Crystal & Symmetry & Case & Theory & Remark & CBM effective mass [mₑ] \\
\hline
Ba₂AlNbO₆ (barium aluminum niobate) & No. 123 & - & r2SCAN & doubtful & 0.45 \\
ordered GeSn₁.₅Si₀.₅N₄ & No. 6 & under biaxial strain of -0.75% in the (100) plane & PBE & - & 0.19 \\
AlBNP & No. 187 & keeping the GaBNP lattice & mBJ & - & 0.33 \\
TiSi₂C₃ & No. 156 & under biaxial strain of -1.5% in the (0001) plane & PBEsol & - & 0.64 \\
CaAgOF & No. 129 & - & PBE & - & 0.39 \\
ScAl3O6 & Cm & +3.6% biaxial strain in the (100) plane & PBEsol & - & 0.70 \\
HfPtS₄ & No. 10 & - & LDA (VWN) & - & 0.43 \\
n = 2 Ruddlesden–Popper Sr₃Ti₂O₇ & - & under biaxial strain of -2% in the (001) plane & PBE & - & 0.59 \\
ordered Cs₀.₅Na₀.₅F & No. 166 & under biaxial strain of +0.5% in the (0001) plane & revPBE & - & 0.47 \\
La₃Ge₂N₃O₄ & No. 119 & - & PBEsol & doubtful: the result may have an error that comes from the set-up or the analysis & 0.48 \\
Ruddlesden-Popper Sr₂ZrO₄ & - & (001) biaxial strain, ε_∥ = +2.4%, ε_⊥ = 0 & r2SCAN & doubtful & 0.57 \\
hexagonal La2O2S & P-3m1 & -1.2% biaxial strain in the (10-10) plane & PBEsol & doubtful & 0.93 \\
ScInGa₂O₆ & No. 8 & under biaxial strain of +1% in the (001) plane & LDA & - & 0.25 \\
GaAl2BN4 & Pmm2 & at 2 GPa & optB88-vdW & - & 0.35 \\
PbTi₂SnO₆ & No. 123 & - & r2SCAN & doubtful & 0.68 \\
MoSeTe & - & two-dimensional crystal, uniaxial strain of +1.5% in the sheet plane, transverse to the shortest primitive vector, no Poisson relaxation & rSCAN & - & 0.54 \\
Si5Ge3 & P-43m & -2.4% biaxial strain in the (111) plane & PBE & doubtful: the gap is so narrow that the bands may be inverted & 0.32 \\
ordered PbZr₀.₅Hf₀.₅O₃ & No. 160 & uniaxial strain ∥ [0001]: +1.6% & PBE & - & 0.37 \\
TeSe2 & P43212 & -1% biaxial strain in the (110) plane & PBEsol & - & 0.22 \\
BeS2 & Cccm & - & PBEsol & - & 0.27 \\
Sc₅InN₆ & No. 65 & (100) biaxial strain, ε_∥ = +2%, ε_⊥ = 0 & PBE & - & 0.29 \\
ordered MoS₀.₅Se₁.₅ & No. 164 & - & PBE+D3(BJ) & - & 0.59 \\
orthorhombic CrVO4 & Cmcm & +2.4% biaxial strain in the (010) plane, other dimensions held & PBEsol & not the ground state; doubtful & 0.99 \\
BaSrZr2O6 & P4/mmm & at 4.5 GPa & PBEsol & - & 0.47 \\